At the harmonic transition-state theory on RPBE//rev-vdW-DF2 level, the elementary step SiIOCH3* + * → CH3O* + SiI* on Si-terminated TaSi2(10-12) shows a base-10 logarithm of the per-site reverse rate constant in s⁻¹ at 300 °C and unit coverages of 7.8. At the harmonic transition-state theory on RPBE//rev-vdW-DF2 level, cyclo[C(CH2CH3)(SiI3)CHCHCHCH]* → EtCp* + SiI3* on Si-terminated NiSi2(111) shows a base-10 logarithm of the per-site reverse rate constant in s⁻¹ at 300 °C and unit coverages of -4.5 and a base-10 logarithm of the reactive sticking coefficient at 300 °C of -17.3. According to harmonic transition-state theory on RPBE//rev-vdW-DF2, the elementary step Ti(C2H5)Br3* + * → TiBr3* + C2H5* on Al-terminated Al3Ti(110) (remark: the program warned about an electronic state) has a base-10 logarithm of the per-site reverse rate constant in s⁻¹ at 300 °C and unit coverages of 7.7. At the harmonic transition-state theory on rev-vdW-DF2 level, the reaction cyclo[CCHCHCHCH]* → CHCHCHCHC* on Si-terminated tetragonal MoSi2(112) (remark: this method missed its lab check on barriers; the surface itself rearranges; the barrier may be too low, as DFT didn't follow the whole path) shows a decadic logarithm of the backward rate coefficient in s⁻¹ at 300 °C of 4.1. At the harmonic transition-state theory on RPBE//rev-vdW-DF2 level, the reaction AlHCl* → AlH* + Cl* on Rh(111) (remark: the barrier may be far too high, as the path may not begin at the reactant's lowest pose) shows a base-10 logarithm of the per-site reverse rate constant in s⁻¹ at 300 °C and unit coverages of 10.8. At the harmonic transition-state theory on RPBE//rev-vdW-DF2 level, the reaction Mo((CH3)3CN)* → Mo* + (CH3)3CN* on Mo/N-terminated β-Mo2N(001) (remark: the barrier may be too low, as DFT didn't follow the whole path) shows a base-10 logarithm of the per-site reverse rate constant in s⁻¹ at 300 °C and unit coverages of 9.9. At the harmonic transition-state theory on r²SCAN+rVV10//rev-vdW-DF2 level, BBB* dissociation to B2* + B* on the CoAl(110) surface exposing both Al and Co (remark: the same calculation in rev-vdW-DF2 missed its lab check on barriers; the surface itself rearranges; the saddle has no imaginary mode on a rigid slab; the slab's lower magnetic state isn't used) shows a base-10 logarithm of the per-site reverse rate constant in s⁻¹ at 300 °C and unit coverages of 9.3. According to harmonic transition-state theory on RPBE//rev-vdW-DF2, SiI2OCH(CH2N(CH3)2)(CH3)* dissociation to SiI2* + dmap* over NiSi(111) (Ni/Si termination) (dmap: 1-dimethylamino-2-propoxide) (remark: the surface itself rearranges; a bond is so stretched that an adsorbate may be little more than its pieces) has a base-10 logarithm of the per-site reverse rate constant in s⁻¹ at 300 °C and unit coverages of 2.1. According to harmonic transition-state theory on rev-vdW-DF2, the elementary step SiI3* + * → SiI2* + I* on NbSi2(10-12) with Si termination (remark: this method missed its lab check on barriers; the surface itself rearranges) has a base-10 logarithm of the per-site reverse rate constant in s⁻¹ at 300 °C and unit coverages of 6.6. According to harmonic transition-state theory on optB88-vdW//rev-vdW-DF2, the elementary step RuH2(PF3)* + * → RuH2* + PF3* on Al-terminated RuAl(100) (remark: the same calculation in rev-vdW-DF2 missed its lab check on barriers; an adsorbate has partly split) has a base-10 logarithm of the per-site reverse rate constant in s⁻¹ at 300 °C and unit coverages of -0.5. At the harmonic transition-state theory on r²SCAN+rVV10//rev-vdW-DF2 level, the reaction Ru(acac)* → Ru* + acac* on Ru(10-11) (acac: acetylacetonate) (remark: the same calculation in rev-vdW-DF2 missed its lab check on barriers; the barrier may be too low, as DFT didn't follow the whole path) shows a base-10 logarithm of the per-site reverse rate constant in s⁻¹ at 300 °C and unit coverages of 4.4. According to harmonic transition-state theory on r²SCAN+rVV10//rev-vdW-DF2, the reaction TiF4* + SiI3* → TiF3* + SiFI3* on Si-terminated C49-TiSi2(021) (axes a < c < b) (remark: the same calculation in rev-vdW-DF2 missed its lab check on barriers; the surface itself rearranges; further bonds break past the saddle) has a base-10 logarithm of the per-site reverse rate constant in s⁻¹ at 300 °C and unit coverages of 9.4. At the harmonic transition-state theory on optB88-vdW//rev-vdW-DF2 level, the reaction Cu(P(CH3)3)* → Cu* + P(CH3)3* on Al-terminated θ-CuAl2(001) (remark: the same calculation in rev-vdW-DF2 missed its lab check on barriers; the surface itself rearranges) shows a base-10 logarithm of the per-site reverse rate constant in s⁻¹ at 300 °C and unit coverages of 10.1. According to harmonic transition-state theory on rev-vdW-DF2, the reaction Al(C2H5)3F* + TiF3* → Al(C2H5)2F* + Ti(C2H5)F3* on Al-terminated γ-TiAl(110) (remark: this method missed its lab check on barriers) has a base-10 logarithm of the per-site reverse rate constant in s⁻¹ at 300 °C and unit coverages of 0.1. At the harmonic transition-state theory on optB88-vdW//rev-vdW-DF2 level, Al(CH3)Cl2(ads) → Al(CH3)Cl(ads) + Cl(ads) on the Co(0001) surface (remark: the same calculation in rev-vdW-DF2 missed its lab check on barriers; an earlier saddle may be higher; a reactant or product has no intact minimum; further bonds break past the saddle) shows a base-10 logarithm of the per-site reverse rate constant in s⁻¹ at 300 °C and unit coverages of 11.8. According to harmonic transition-state theory on rev-vdW-DF2, Zn(C2H5)* + IrCl3* → Zn(C2H5)Cl* + IrCl2* on Ir(111) (remark: this method missed its lab check on barriers; a bond is so stretched that an adsorbate may be little more than its pieces) has a base-10 logarithm of the per-site reverse rate constant in s⁻¹ at 300 °C and unit coverages of 5.0.